Calculations on Ba$_{2}$YAg$_{5}$S$_{6}$ [C2/m, monoclinic] with r2SCAN meta-GGA yield a √⟨u²⟩ per Cartesian component for Ag at 0 K of 0.051 angstrom, a √⟨u²⟩ per Cartesian component for Ba at 0 K of 0.040 angstrom, a √⟨u²⟩ per Cartesian component for Y at 0 K of 0.041 angstrom and a √⟨u²⟩ per Cartesian component for S at 0 K of 0.054 angstrom.

With r2SCAN meta-GGA, we obtain for TiCu$_{2}$ [Cmcm, orthorhombic] a √⟨u²⟩ per Cartesian component for Ti at 0 K of 0.043 angstrom and a √⟨u²⟩ per Cartesian component for Cu at 0 K of 0.043 angstrom.

Calculations on Tl2Zr3OF12 [R-3m] with r2SCAN meta-GGA yield a √⟨u²⟩ per Cartesian component for Tl at 0 K of 0.046 angstrom, a √⟨u²⟩ per Cartesian component for Zr at 0 K of 0.033 angstrom, a √⟨u²⟩ per Cartesian component for O at 0 K of 0.053 angstrom and a √⟨u²⟩ per Cartesian component for F at 0 K of 0.063 angstrom.

Calculations on Y$_{2}$NiTiO$_{6}$ [P2$_{1}$/c, monoclinic] with r2SCAN+U yield a √⟨u²⟩ per Cartesian component for Y at 0 K of 0.036 angstrom, a √⟨u²⟩ per Cartesian component for Ni at 0 K of 0.038 angstrom, a √⟨u²⟩ per Cartesian component for Ti at 0 K of 0.038 angstrom and a √⟨u²⟩ per Cartesian component for O at 0 K of 0.054 angstrom.

With r2SCAN meta-GGA, we obtain for double perovskite Sr$_{2}$NdBiO$_{6}$ a √⟨u²⟩ per Cartesian component for Sr at 0 K of 0.042 angstrom, a √⟨u²⟩ per Cartesian component for Nd at 0 K of 0.032 angstrom, a √⟨u²⟩ per Cartesian component for Bi at 0 K of 0.026 angstrom and a √⟨u²⟩ per Cartesian component for O at 0 K of 0.062 angstrom.

With r2SCAN meta-GGA, we obtain for cubic spinel AgIn$_{5}$S$_{8}$ [F$\bar{4}$3m, cubic] a √⟨u²⟩ per Cartesian component for Ag at 0 K of 0.049 angstrom, a √⟨u²⟩ per Cartesian component for In at 0 K of 0.042 angstrom and a √⟨u²⟩ per Cartesian component for S at 0 K of 0.052 angstrom.

With r2SCAN+rVV10, we obtain for Ba$_{2}$I$_{3}$Br [C2/m, monoclinic] a √⟨u²⟩ per Cartesian component for Ba at 0 K of 0.046 angstrom, a √⟨u²⟩ per Cartesian component for I at 0 K of 0.050 angstrom and a √⟨u²⟩ per Cartesian component for Br at 0 K of 0.053 angstrom.

Calculations on C15 HfCo$_{2}$ with r2SCAN meta-GGA yield a √⟨u²⟩ per Cartesian component for Hf at 0 K of 0.032 angstrom and a √⟨u²⟩ per Cartesian component for Co at 0 K of 0.038 angstrom.

Calculations on Ca$_{2}$CoTeO$_{6}$ [P2$_{1}$/c, monoclinic] with r2SCAN+U yield a √⟨u²⟩ per Cartesian component for Ca at 0 K of 0.048 angstrom, a √⟨u²⟩ per Cartesian component for Co at 0 K of 0.040 angstrom, a √⟨u²⟩ per Cartesian component for Te at 0 K of 0.028 angstrom and a √⟨u²⟩ per Cartesian component for O at 0 K of 0.056 angstrom.

Calculations on CoMn5O12 [C2/m] with r2SCAN+U+rVV10 yield a √⟨u²⟩ per Cartesian component for Co at 0 K of 0.035 angstrom, a √⟨u²⟩ per Cartesian component for Mn at 0 K of 0.036 angstrom and a √⟨u²⟩ per Cartesian component for O at 0 K of 0.050 angstrom.

With r2SCAN meta-GGA, we obtain for MnGaGe [P4/nmm, tetragonal] a √⟨u²⟩ per Cartesian component for Mn at 0 K of 0.045 angstrom, a √⟨u²⟩ per Cartesian component for Ga at 0 K of 0.046 angstrom and a √⟨u²⟩ per Cartesian component for Ge at 0 K of 0.043 angstrom.

Calculations on BaPtGeO6 [P312] with r2SCAN meta-GGA yield a √⟨u²⟩ per Cartesian component for Ba at 0 K of 0.040 angstrom, a √⟨u²⟩ per Cartesian component for Pt at 0 K of 0.028 angstrom, a √⟨u²⟩ per Cartesian component for Ge at 0 K of 0.037 angstrom and a √⟨u²⟩ per Cartesian component for O at 0 K of 0.057 angstrom.

Calculations on spinel Y$_{2}$MgTe$_{4}$ with r2SCAN+rVV10 yield a √⟨u²⟩ per Cartesian component for Y at 0 K of 0.044 angstrom, a √⟨u²⟩ per Cartesian component for Mg at 0 K of 0.062 angstrom and a √⟨u²⟩ per Cartesian component for Te at 0 K of 0.042 angstrom.

Calculations on potassium bromoplatinite [P4/mmm, tetragonal] with r2SCAN+rVV10 yield a √⟨u²⟩ per Cartesian component for K at 0 K of 0.068 angstrom, a √⟨u²⟩ per Cartesian component for Pt at 0 K of 0.039 angstrom and a √⟨u²⟩ per Cartesian component for Br at 0 K of 0.053 angstrom.

With r2SCAN+U, we obtain for Y$_{2}$FeCrO$_{6}$ [P2$_{1}$/c, monoclinic] a √⟨u²⟩ per Cartesian component for Y at 0 K of 0.036 angstrom, a √⟨u²⟩ per Cartesian component for Fe at 0 K of 0.038 angstrom, a √⟨u²⟩ per Cartesian component for Cr at 0 K of 0.035 angstrom and a √⟨u²⟩ per Cartesian component for O at 0 K of 0.054 angstrom.

Calculations on CaSn$_{2}$O$_{3}$ [Pnma, orthorhombic] with r2SCAN+rVV10 yield a √⟨u²⟩ per Cartesian component for Ca at 0 K of 0.048 angstrom, a √⟨u²⟩ per Cartesian component for Sn at 0 K of 0.039 angstrom and a √⟨u²⟩ per Cartesian component for O at 0 K of 0.061 angstrom.

Calculations on Ba2Ca2SbAsO [I4mm] with r2SCAN+rVV10 yield a √⟨u²⟩ per Cartesian component for Ba at 0 K of 0.041 angstrom, a √⟨u²⟩ per Cartesian component for Ca at 0 K of 0.051 angstrom, a √⟨u²⟩ per Cartesian component for Sb at 0 K of 0.039 angstrom, a √⟨u²⟩ per Cartesian component for As at 0 K of 0.045 angstrom and a √⟨u²⟩ per Cartesian component for O at 0 K of 0.063 angstrom.

Calculations on ScAuGe [F$\bar{4}$3m, cubic] with r2SCAN meta-GGA yield a √⟨u²⟩ per Cartesian component for Sc at 0 K of 0.044 angstrom, a √⟨u²⟩ per Cartesian component for Au at 0 K of 0.033 angstrom and a √⟨u²⟩ per Cartesian component for Ge at 0 K of 0.040 angstrom.

With r2SCAN meta-GGA, we obtain for Al$_{2}$SeO$_{6}$ [Pnnm, orthorhombic] a √⟨u²⟩ per Cartesian component for Al at 0 K of 0.042 angstrom, a √⟨u²⟩ per Cartesian component for Se at 0 K of 0.030 angstrom and a √⟨u²⟩ per Cartesian component for O at 0 K of 0.048 angstrom.

With r2SCAN meta-GGA, we obtain for tin(IV) oxide [Pbcn, orthorhombic] a √⟨u²⟩ per Cartesian component for Sn at 0 K of 0.029 angstrom and a √⟨u²⟩ per Cartesian component for O at 0 K of 0.053 angstrom.

Calculations on tetragonal Zr$_{2}$Cu with r2SCAN meta-GGA yield a √⟨u²⟩ per Cartesian component for Zr at 0 K of 0.038 angstrom and a √⟨u²⟩ per Cartesian component for Cu at 0 K of 0.055 angstrom.

Calculations on Ba$_{4}$Mn$_{3}$O$_{10}$ [Cmce, orthorhombic] with r2SCAN+U yield a √⟨u²⟩ per Cartesian component for Ba at 0 K of 0.036 angstrom, a √⟨u²⟩ per Cartesian component for Mn at 0 K of 0.035 angstrom and a √⟨u²⟩ per Cartesian component for O at 0 K of 0.058 angstrom.

With r2SCAN+rVV10, we obtain for Al$_{2}$SbP [P$\bar{4}$m2, tetragonal] a √⟨u²⟩ per Cartesian component for Al at 0 K of 0.053 angstrom, a √⟨u²⟩ per Cartesian component for Sb at 0 K of 0.038 angstrom and a √⟨u²⟩ per Cartesian component for P at 0 K of 0.050 angstrom.

Calculations on IrSiTe [P2$_{1}$/c, monoclinic] with r2SCAN meta-GGA yield a √⟨u²⟩ per Cartesian component for Ir at 0 K of 0.026 angstrom, a √⟨u²⟩ per Cartesian component for Si at 0 K of 0.044 angstrom and a √⟨u²⟩ per Cartesian component for Te at 0 K of 0.031 angstrom.

Calculations on Nb$_{4}$Co$_{4}$Si$_{7}$ [I4/mmm, tetragonal] with r2SCAN meta-GGA yield a √⟨u²⟩ per Cartesian component for Nb at 0 K of 0.032 angstrom, a √⟨u²⟩ per Cartesian component for Co at 0 K of 0.037 angstrom and a √⟨u²⟩ per Cartesian component for Si at 0 K of 0.045 angstrom.

With r2SCAN meta-GGA, we obtain for CaTiTeO$_{6}$ [P312, trigonal] a √⟨u²⟩ per Cartesian component for Ca at 0 K of 0.049 angstrom, a √⟨u²⟩ per Cartesian component for Ti at 0 K of 0.042 angstrom, a √⟨u²⟩ per Cartesian component for Te at 0 K of 0.030 angstrom and a √⟨u²⟩ per Cartesian component for O at 0 K of 0.055 angstrom.

Calculations on CsNaTe [P4/nmm, tetragonal] with r2SCAN+rVV10 yield a √⟨u²⟩ per Cartesian component for Cs at 0 K of 0.052 angstrom, a √⟨u²⟩ per Cartesian component for Na at 0 K of 0.074 angstrom and a √⟨u²⟩ per Cartesian component for Te at 0 K of 0.046 angstrom.

Calculations on Ba$_{4}$Ga$_{2}$Te$_{2}$S$_{5}$ [P4/mbm, tetragonal] with r2SCAN+rVV10 yield a √⟨u²⟩ per Cartesian component for Ba at 0 K of 0.040 angstrom, a √⟨u²⟩ per Cartesian component for Ga at 0 K of 0.044 angstrom, a √⟨u²⟩ per Cartesian component for Te at 0 K of 0.040 angstrom and a √⟨u²⟩ per Cartesian component for S at 0 K of 0.056 angstrom.

Calculations on MgZn$_{2}$F$_{6}$ [P$\bar{3}$1m, trigonal] with r2SCAN meta-GGA yield a √⟨u²⟩ per Cartesian component for Mg at 0 K of 0.051 angstrom, a √⟨u²⟩ per Cartesian component for Zn at 0 K of 0.043 angstrom and a √⟨u²⟩ per Cartesian component for F at 0 K of 0.060 angstrom.

Calculations on RhTe [P63/mmc] with r2SCAN meta-GGA yield a √⟨u²⟩ per Cartesian component for Rh at 0 K of 0.041 angstrom and a √⟨u²⟩ per Cartesian component for Te at 0 K of 0.035 angstrom.

With r2SCAN+rVV10, we obtain for BaLaAgSe$_{2}$S [Cmcm, orthorhombic] a √⟨u²⟩ per Cartesian component for Ag at 0 K of 0.046 angstrom, a √⟨u²⟩ per Cartesian component for Ba at 0 K of 0.042 angstrom, a √⟨u²⟩ per Cartesian component for La at 0 K of 0.036 angstrom, a √⟨u²⟩ per Cartesian component for Se at 0 K of 0.044 angstrom and a √⟨u²⟩ per Cartesian component for S at 0 K of 0.052 angstrom.

With r2SCAN+rVV10, we obtain for CdIn4I6 [P4/mnc] a √⟨u²⟩ per Cartesian component for Cd at 0 K of 0.050 angstrom, a √⟨u²⟩ per Cartesian component for In at 0 K of 0.062 angstrom and a √⟨u²⟩ per Cartesian component for I at 0 K of 0.048 angstrom.